Hf2GaC in P63/mmc by r²SCAN -> net magnetic moment μ 0.00 μ_B/atom
CuGaAl4Se8 in P-42m by r²SCAN -> net magnetic moment μ 0.00 μ_B/atom
SrCd3O4 in Pm-3m by HSE -> net magnetic moment μ 0.00 μ_B/atom
FeRhO3 in R-3 by r2SCAN+U -> net magnetic moment μ 0.00 μ_B/atom
ScNb3O6 in R-3c by r2SCANh -> net magnetic moment μ 0.00 μ_B/atom
GeSiO4 in I-4 by HSE -> net magnetic moment μ 0.00 μ_B/atom
Cs4AuCl3 in Im-3m by r²SCAN -> net magnetic moment μ 0.00 μ_B/atom
RhSBr in Pmmn by rev-vdW-DF2 -> net magnetic moment μ 0.00 μ_B/atom
Mg3BiN in P63/mmc by r2SCAN+rVV10 -> net magnetic moment μ 0.00 μ_B/atom
Na6BaSn2O6 in R-3 by r²SCAN -> net magnetic moment μ 0.00 μ_B/atom
LaMg7Al5 in Imm2 by r²SCAN -> net magnetic moment μ 0.00 μ_B/atom
NaLaThRuAsO2Te in P4/nmm by r²SCAN -> net magnetic moment μ 0.00 μ_B/atom
FeSnO3F in Amm2 by r2SCAN+U -> net magnetic moment μ 0.00 μ_B/atom
Ag3Ga2Al4 in P-3m1 by r²SCAN -> net magnetic moment μ 0.00 μ_B/atom
CdIn2SnP4 in I-4 by r²SCAN -> net magnetic moment μ 0.00 μ_B/atom
Li8Cu16GaSi7 in Fm-3m by r²SCAN -> net magnetic moment μ 0.00 μ_B/atom